First-principles data

Q: What does DFT-PBEsol give for Ti6RuTeSe (P-62c)?
A: The bulk elastic modulus is 141 GPa.

Q: What does PET-OMat-S (machine-learned potential) give for Ba2VO3H (Immm)?
A: The bulk elastic modulus is 91 GPa.

Q: What does DFT-PBEsol give for Lu5Ru4In (P4/mmm) (on the lattice of Sc5Ru4In)?
A: The bulk elastic modulus is 181 GPa.

Task: estimate the DFT-r2SCAN result for TiBi (#198) (with the lattice vectors of ZrBi).
Answer: bulk elastic modulus 49 GPa

Task: estimate the PET-MAD-S 1.6 (machine-learned potential) result for Pd5ZnBi (#123).
Answer: bulk elastic modulus 127 GPa

Task: estimate the PET-OMAD-S+D3(BJ) (machine-learned potential) result for InGa2Se3 (#12).
Answer: bulk elastic modulus 34 GPa

Q: What does PET-MAD-S 1.6 (machine-learned potential) give for Ba3NaTa4Ir4 (#107)?
A: The bulk elastic modulus is 50 GPa.

Task: estimate the DFT-HSE06 result for Lu2TeS (R-3m).
Answer: bulk elastic modulus 83 GPa

Task: estimate the MACE-MPA-0 (machine-learned potential) result for Ni6ZnSn (#187).
Answer: bulk elastic modulus 165 GPa

Task: estimate the PET-OMat-S (machine-learned potential) result for InGa2Al2P5 (#119).
Answer: bulk elastic modulus 75 GPa

Q: What does DFT-PBEsol give for Sr2PbS3 (#71)?
A: The bulk elastic modulus is 56 GPa.

Task: estimate the PET-OMat-S (machine-learned potential) result for NaCuFeTeSe (#156).
Answer: bulk elastic modulus 36 GPa

Q: What does DFT-HSE06 give for KHgBr3 (#221)?
A: The bulk elastic modulus is 27 GPa.

Q: What does DFT-r2SCAN give for SnSb3 (#166)?
A: The bulk elastic modulus is 28 GPa.

Q: What does MACE-MPA-0 (machine-learned potential) give for FeIr2Al4 (#139)?
A: The bulk elastic modulus is 177 GPa.

Task: estimate the DFT-r2SCAN result for TiP (#225).
Answer: bulk elastic modulus 143 GPa

Task: estimate the DFT-r2SCAN result for VRe (#74).
Answer: bulk elastic modulus 299 GPa

Task: estimate the MACE-MPA-0 (machine-learned potential) result for MnCoZrSi2 (#119).
Answer: bulk elastic modulus 165 GPa

Q: What does PET-OMat-S (machine-learned potential) give for La5Cu4Al (#123)?
A: The bulk elastic modulus is 51 GPa.

Q: What does rigid-ion Morse (force field) give for LiCaFeO3 (C2)?
A: The bulk elastic modulus is 117 GPa.

Task: estimate the DFT-PBEsol result for Pt3Ni2Al (Cmmm).
Answer: bulk elastic modulus 235 GPa

Q: What does EAM (force field) give for Cu3Co4Ni5 (#25)?
A: The bulk elastic modulus is 168 GPa.

Task: estimate the DFT-PBEsol result for CsAlS2 (#15) (with the lattice vectors of CsAlSe2).
Answer: bulk elastic modulus 10 GPa

Task: estimate the DFT-PBEsol result for HgCu5 (#189).
Answer: bulk elastic modulus 147 GPa